Calculated properties

Crystal & Space group & System & Theory & Remark & Result \\
\hline
YSc4N5 & C2/m & (100) surface, 9.3 Å film & DFT (PBE) & - & E_vac − E_CBM 3.11 eV \\
hexagonal Cl9Cr2Rb3 & P63/mmc, #194 & - & DFT (PBEsol) & - & ΔH_f -1.59 eV/atom \\
MoSiC2 & P-4m2 & Ga substituting for Mo, 1 in 8 & DFT (PBEsol) & - & average DOS within approximately ±0.4 eV of the Fermi level 0.584 states/eV per atom \\
BiS6Sb3 & - & freestanding sheet & DFT (PBE) & doubtful & ionization potential 5.65 eV \\